First-principles data

With DFT (r2SCAN), we obtain for P at the Σ3 (112)[1-10] symmetric tilt grain boundary of bcc Mo (most stable interstitial site, one solute atom per 0.73 nm²) (remark: this method missed its lab check) a segregation energy relative to a substitutional site in bulk Mo (negative = favorable segregation) of 1.44 eV.